DFT results

Crystal	Space group	System	Functional	Remark	Result
α-cristobalite SiO2(101) with 4.9 single silanols per nm²	-	band of the bend of OH bonded to Si (the higher in wavenumber of 2 such; one mode per cell) at the reacting site before the step O-SiH2I* + H2O → O-SiH2(OH)* + HI (earlier: SiH2I2 binds at O-H and loses I as HI), 1.6 nm² cell	r²SCAN+rVV10	such values missed their lab check in r2SCAN+rVV10	harmonic frequency ω 913 cm⁻¹; ν̃_harm with H replaced by ²H 659 cm⁻¹
H$_{2}$O adsorbed on fluorinated bixbyite In$_{2}$O$_{3}$(111) with 10.1 F per nm²	-	molecularly adsorbed at 0.56 per nm²	ωB97M-V//r²SCAN+rVV10	not checked against measurements; one of several forms of this termination; a bond of the surface opens	energy of adsorption, negative when adsorption is favorable -1.41 eV
*CH$_{2}$CHN(CH$_{2}$)CH$_{2}$ → *CH$_{2}$CHNCH$_{2}$ + *CH$_{2}$ on the Si-terminated (111) facet of NiSi$_{2}$	-	-	rev-vdW-DF2	not checked against measurements	energy change of the surface reaction, each species adsorbed on its own 0.61 eV
gaseous In(OMe)3	-	name: trimethoxoindium	PBE0-D3(BJ)//ωB97X-D3(BJ)	not checked against measurements	ionisation energy (vertical) 9.41 eV; adiabatic IE 8.77 eV; EA_v 0.38 eV; AEA 1.55 eV; E(neutral) − E(anion) at the anion's equilibrium geometry 2.60 eV
bare W(110)	-	reaction HfCp(NMe2)3 → C11H22HfN3* + H* (by C-H scission; HfCp(NMe2)3 = (cyclopentadienyl)tris(dimethylamido)hafnium) at a full inhibitor layer of trimethoxy(phenyl)silane (bound by SiPh(OMe)3 → SiC9H13O3* + ½ H2; 1.3 per nm²), 1.48 nm² cell	r²SCAN+rVV10	-	reacting C-H distance at the transition state 1.64 Å; reacting H-W distance at the transition state 1.82 Å; reacting C-W distance at the transition state 2.53 Å
OH/H-terminated Ge(100)-(2×1) (one of each per dimer, all OH on the same side of the dimer row)	-	band of the O-H stretch of OH bonded to Ge (2 modes per cell) at the reacting site before the step O-H* + Hf(NMe2)4 → O-Hf(NMe2)3* + HNMe2, cell area 1.3 nm²	r²SCAN+rVV10	not checked against measurements; this method's intensities are noisy on Si and Ge, and weak ones by twofold or more	IR band intensity per simulation cell (electric field along the surface normal) 43 km/mol
N dangling bond (backed by two Ga and one Al) with O in place of the N near the interface of SiO2 on the polar faces of Al0.25Ga0.75N	-	1.1 Å from the SiO$_{2}$/N-face Al$_{0.25}$Ga$_{0.75}$N(000$\bar{1}$) interface (interface 2), on the Al$_{0.25}$Ga$_{0.75}$N side	HSE06	one site in one model	total spin magnetic moment (q = 0) 0.00 μ_B; shortest bond distance from the O atom, to a neighbouring Al, charge state 0 1.8 Å; q$_{IAO}$(O), charge state 0 -0.78 e
monolayer BN on a polar monolayer of CuBiP2Se6	-	√7×√7 on 1×1 cells, rotated by 19°, the polar layer strained to fit, the polar layer's dipole towards BN, which lies on its side with the Cu	rev-vdW-DF2	not checked against measurements	energy of the BN valence-band top with respect to the polar layer's valence-band top -0.454 eV; energy of the highest BN valence state with respect to the vacuum underneath the polar layer -6.492 eV; CB offset of BN measured from the polar layer's CB edge 3.023 eV; energy of the BN conduction band bottom minus the vacuum energy under the polar layer -1.852 eV
pristine (111) facet of Au	-	ordered monolayer of the thiol C12H26S (R-SH → RS* + ½ H2, R = dodecyl), molecules packed at 4.58 per nm², 1 to a cell	r²SCAN+rVV10 on rev-vdW-DF2 geometries	this kind of calculation missed its lab check; without the metal adatoms that real thiolates bind; such changes were mostly too negative; without the herringbone reconstruction	change in work function after coating (Δφ) -1.32 eV
isolated Kr⁰–Sn⁰ atom pair	-	lowest-lying state found, measured from the free-atom dissociation limit	scalar-relativistic r²SCAN	not checked against measurements	interaction potential at an internuclear distance of 0.3 Å 10665.3 eV; interaction potential at an internuclear distance of 0.35 Å 7271.7 eV; interaction potential at an internuclear distance of 0.4 Å 5117.0 eV; interaction potential at an internuclear distance of 0.45 Å 3607.2 eV; interaction potential at an internuclear distance of 0.5 Å 2623.2 eV; interaction potential at an internuclear distance of 0.6 Å 1501.0 eV
calcium and hafnium co-doped zinc blende AlN, 8.33 at.% Ca and 8.33 at.% Hf on the cation sublattice	-	no applied stress, one SQS realization with cell contents Al$_{40}$Ca$_{4}$Hf$_{4}$N$_{48}$	LDA	not checked against measurements	total energy relative to the wurtzite structure 59.1 meV per formula unit
AlMe2Cl adsorbed on hydroxylated monoclinic HfO2(001), with 7.6 bridging OH per nm²	-	molecularly adsorbed at 0.95 per nm²	ωB97M-V//r²SCAN+rVV10	not checked against measurements; counts from the monomer, though the vapour can be largely dimers	energy of adsorption, negative when adsorption is favorable -2.32 eV
organosilicate glass (SiCOH) with one methyl group to three Si (modelled as Si30C10O55H30)	-	reaction Si-CH3 + HCl → Si-Cl + CH4 of one molecule with one Si-CH3 bond, at one 1.84 Å bond picked as typical, with the attacked Si bonded to 3 O and 1 C, and the leaving C to 3 H and 1 Si at angles of 107°, 113° and 114° to the bond	r²SCAN+rVV10	not checked against measurements; the glass is a bond-switching model	encounter complex energy relative to the infinitely separated molecule and glass -0.40 eV
CCC* dissociation to C2* + C* over the Si-terminated C54-TiSi$_{2}$(111) slab	-	-	optB88-vdW//rev-vdW-DF2	not checked against measurements; the surface itself rearranges	energy change of the surface reaction, each species adsorbed on its own 0.16 eV
Si(111) whose top-layer Si atoms each carry one F	-	etch step (*Si)SiF3 → *SiF + SiF2(g) (SiF2 leaving; once the site has reacted with 2 F2), 1.15 nm² surface cell	r²SCAN+rVV10	not checked against measurements; an adsorbed atom starts beneath the surface	reaction energy with the adsorbed products as the final state 1.61 eV
clean (0001) surface of ruthenium	-	reaction [C5H14NSi]* + HfCp2Cl2 → Cl* + [C5H14NSi]Hf(C5H5)2Cl* (HfCp2Cl2 = dichlorobis(cyclopentadienyl)hafnium) at a full inhibitor layer of (dimethylamino)trimethylsilane (bound by SiMe3(NMe2) → SiC5H14N* + ½ H2; 1.9 per nm²), supercell area 1.57 nm², p$_{gas}$ = 10 Pa	transition-state theory on rev-vdW-DF2//r²SCAN+rVV10	not checked against measurements; an unconfirmed saddle; with estimated vibrations	base-10 logarithm of the unimolecular rate constant from the adsorbed state in s⁻¹ at 250 °C -2.8
gas-phase dissociation SiH3(dmp) → SiH2(dmp) + H	-	dmp: 3-dimethylaminopropyl	r²SCAN-D4//ωB97X-D3(BJ)	not checked against measurements	bond dissociation energy at 0 K 3.61 eV
the gas-phase reaction AlHMe2 → AlMe + CH4	-	-	ωB97M(2)//PBE0-D3(BJ)	not checked against measurements	reaction enthalpy at 298 K 99.7 kJ/mol
gaseous InMe2(vinyl)	-	name: dimethyl(vinyl)indium	ωB97X-D3(BJ)	-	minimum In–C distance between central atom and ligand 2.137 Å; longest In–C distance from the central atom to a ligand 2.148 Å; smallest C–In–C valence angle 117 deg; largest ∠C–In–C 122 deg
F on O's site in a stack of amorphous HfO$_{2}$ between Ti$_{3}$AlC(001) electrodes	-	8.6 angstrom from the electrode's outer atomic plane at interface no. 1, inside non-crystalline HfO$_{2}$, bonding partners 3 Hf, 7.2×10¹³ per square centimetre	r2SCAN	one site in one model	number of electrons transferred from the defect to the electrode (Bader) 0.07; QTAIM atomic charge of F -0.81 e; shortest bond distance from the F atom, to a neighboring Hf 2.15 Å
decomposition of surface-bound CH$_{2}$CHCH$_{2}$ to surface-bound CH$_{2}$CCH$_{2}$ and hydrogen adatom on Mo(321)	-	-	rev-vdW-DF2	not checked against measurements	energy change of the surface reaction, each species adsorbed on its own -0.14 eV
the gas-phase dissociative electron attachment e⁻ + BMe2(StBu) → BMe(StBu) + CH3⁻	-	-	PBE0-D3(BJ)//ωB97X-D3(BJ)	not checked against measurements	thermochemical onset at 0 K 4.12 eV
InGaZnO$_{4}$ in the amorphous state	-	O atom (bonded to 4 In; 3.94 Å from the defect) at interstitial H (charge -1; as H on metal; nearest metals Ga at 1.6 Å, Zn at 2.0 Å, Ga at 2.8 Å, In at 3.0 Å and Ga at 3.3 Å)	r2SCAN	not checked against measurements; a learned potential made the glass; usually not the lowest form at this charge; includes a lasting rearrangement of the glass; without the cell's charged background, about 0.2 eV higher per unit of positive charge; with the core hole its sign may differ	initial-state chemical shift of the O 1s binding energy from its mean in the defect-free film 0.35 eV; change in the atom's initial-state O 1s binding energy on introducing the defect -0.06 eV
amorphous indium gallium zinc oxide with an atomic ratio of In:Ga:Zn = 2:1:2	-	In atom (bonded to 5 O at 2.10 to 2.15 Å), non-defective cell, melt-quench realization 3	HSE06 on r²SCAN geometries	such values missed their lab check, which had only other elements; a learned potential made the glass	nuclear quadrupole interaction constant C_Q(¹¹⁵In) 214 MHz
a shorted capacitor of tetragonal (P4mm) KNbO3 (001) between TiN(001) electrodes	-	17 cation planes thick, ending in NbO2, rock-salt TiN strained to fit the film, abrupt single-domain model	r²SCAN+rVV10	not checked against measurements	mean bulk cation–anion polar displacement along the out-of-plane direction 0.14 Å
SiI$_{4}$* → SiI$_{3}$* + I* on Si-terminated TiSi(210) (b < c < a)	-	-	harmonic transition-state theory on optB88-vdW//rev-vdW-DF2	the same calculation in rev-vdW-DF2 missed its lab check on barriers; an adsorbate has partly split; it probably has a faster way to split	log10(k$_{f}$/s⁻¹) at 200 °C 11.6; log10(k$_{f}$/s⁻¹) at 300 °C 11.7; log10(k$_{f}$/s⁻¹) at 400 °C 11.8; log10 of the reverse reaction rate per site in s⁻¹ at unit coverages and 300 °C 8.9
HCO adsorbate on the silicon-terminated (112) face of tetragonal-phase WSi$_{2}$	-	-	RPBE//rev-vdW-DF2	the same calculation in rev-vdW-DF2 missed its lab check	formation energy w.r.t. CH$_{4}$(g) + H$_{2}$O(g) + H$_{2}$(g) 1.89 eV
TaC	Fm-3m	Ti migration by the interstitial mechanism	r2SCAN	not checked against measurements	3D migration barrier 0.71 eV; formation energy of the highest transition state for Ti migration, referenced to bulk Ti 9.61 eV
freestanding Hf$_{0.5}$Zr$_{0.5}$O$_{2}$ membrane with (100) faces and 6 cation layers, derived from the monoclinic P21/c polymorph	-	ordering: alternating Hf/Zr planes, in-plane lattice: relaxed, areas: as cut, adsorbates: none	r²SCAN+rVV10	not checked against measurements	ECN of cation layer 1 from each surface, averaged over the two sides 5.2; ECN of cation layer 2 from each surface, averaged over the two sides 6.7; ECN of cation layer 3 from each surface, averaged over the two sides 6.7
hydroxylated monoclinic ZrO2(-111), with 4.5 bridging OH per nm²	-	reaction [C4H8O]H* + Ru(EtCp)2 → [C4H8O]Ru(EtCp)* + EtCpH (Ru(EtCp)2 = bis(ethylcyclopentadienyl)ruthenium) at a full inhibitor layer of butanal (bound by butanal + H* → C4H9O*; 3.0 per nm²), less one molecule per cell,, 1.33 nm² cell, gas at 10 Pa	transition-state theory on rev-vdW-DF2//r²SCAN+rVV10	not checked against measurements; an unconfirmed saddle; with estimated vibrations	base-10 logarithm of the unimolecular rate constant from the adsorbed state in s⁻¹ at 250 °C -12.1
gaseous SnH2(NH2)	-	name: amidodihydridotin	CCSD(T)//ωB97X-D3(BJ)	not checked against measurements	ionisation energy (vertical) 7.67 eV; adiabatic IE 6.91 eV; EA_v 1.14 eV; AEA 1.82 eV; E(neutral) − E(anion) at the anion's equilibrium geometry 2.44 eV
the gas-phase dissociative ionization e⁻ + InMe(SH) → InMe⁺ + SH + 2 e⁻	-	-	PBE0-D3(BJ)//ωB97X-D3(BJ)	not checked against measurements	thermochemical onset at 0 K 9.20 eV